Simulation summary

compound & system & method & remark & activation barrier relative to the adsorbed state [eV] & transition-state level, with the zero of energy at the separated reactants [eV] \\
\hline
m-HfO2(-111) with surface hydroxyls present as bridging OH (2.3 nm⁻²) and terminal OH (2.3 nm⁻²) & reaction SiMe3(NMe2) → SiMe3* + NMe2* (with further changes of bonds; SiMe3(NMe2) = (dimethylamino)trimethylsilane), A = 1.31 nm² per cell & ωB97M-V//r²SCAN+rVV10 & r2SCAN+rVV10 missed its lab check on barriers; a lower path may exist & 1.21 & -0.12 \\